Computed values

At the r2SCAN ΔSCF on HSE06 geometries level, a Si atom (bonded to 4 C at 1.85 to 1.96 Å; 3.0 Å from the defect's centre; 5.3 Å into the 4H-SiC from the other interface) at interstitial H (charge +1; 7.3 Å into the 4H-SiC from the interface) in a stack of nitrided SiO₂ film on a 4H-SiC(112̄0) substrate (remark: atoms' shifts narrowly missed their lab check; one small model of the interface; the frozen core made Si's shifts 12% too large in test molecules) shows a Si 2p core-level shift (CLS) referenced to the average binding energy inside the 4H-SiC with the defect absent of 0.95 eV.